DFT results

compound; space group; case; theory; result
CuAsO4(100) slab; I41md, tetragonal; 9.5-Å-thick slab; DFT (PBEsol); surface energy γ 0.45 J/m2
Ca2Pd2Cu(100) slab; Fdd2, orthorhombic; 7.2-Å-thick slab; HSE06 hybrid DFT; calculated band gap 0.00 eV
Ba3NiO4; R-3c, rhombohedral; -; BLYP; largest atomic spin magnetic moment 1.253 μB
Ti4CuZn(110) slab; P4/mmm, tetragonal; 8.2-Å-thick slab; HSE06 hybrid DFT; D(E) averaged from about 0.2 eV below to about 0.2 eV above E_F 0.810 states/eV per atom
MgAl2Se4; I-42m; -; r2SCAN meta-GGA; electron effective mass 0.22 m0
Hf5GaSb3; P63/mcm, hexagonal; substitutional aluminum impurity at the gallium site (Al_Ga), substitution level 1/4; r2SCAN meta-GGA; ΔE_sub 0.66 eV
Mg3PtPd2Zn3; P-62m, hexagonal; neutral missing magnesium atom (V_Mg), periodic cell with 27 atoms; vdW-DF-cx; D(E) averaged from about 0.4 eV below to about 0.4 eV above E_F 0.343 states/eV per atom
Sr2SnO4; Cmce; (110) surface, 10.4 Å film; DFT (PBEsol); surface energy γ 1.22 J/m2
Ga2Ge2O7(010) slab; C2/m, monoclinic; 4.3-Å-thick slab; DFT (PBEsol); electron affinity χ 4.52 eV
hafnium monosulfide (HfS); I41md, tetragonal; -; HSE06 hybrid DFT; calculated direct gap E_g,dir 0.444 eV
Al6PAs5; Cm; -; DFT-LDA; calculated band gap 1.34 eV
SrPd2Bi2; P-1, triclinic; substitutional antimony impurity at the bismuth site (Sb_Bi) (5-fold site), substitution level 1/12; DFT (PBEsol); D(E) averaged from about 0.4 eV below to about 0.4 eV above E_F 0.464 states/eV per atom
Y3Se2S2(001) slab; C2/m, monoclinic; 20.4-Å-thick slab; WC; D(E) averaged from about 0.2 eV below to about 0.2 eV above E_F 0.275 states/eV per atom
In3Al2GaSb6; P31m, trigonal; -; DFT (PBEsol); "polycrystalline shear modulus in the Voigt-Reuss-Hill approximation 23.69 GPa; E_Hill 60.75 GPa; maximum zone-centre vibrational frequency of the computational cell 298.2 1/cm; ΔE_mix vs. P3m1 InGaSb2 and P3m1 InAlSb2 1.538 meV/atom; Hill-averaged Poisson ratio 0.282; empirically estimated Vickers hardness 3.577 GPa"
NaAl23N24; R3; -; r2SCAN meta-GGA; "a-axis lattice constant 10.84 Å; cell length c 15.01 Å"
Sc3Ir2CoSn3; P-62m, hexagonal; -; r2SCAN meta-GGA; "D(E) averaged from about 0.4 eV below to about 0.4 eV above E_F 0.392 states/eV per atom; spin polarisation near the Fermi level -12.69 %; largest atomic spin magnetic moment 0.838 μB"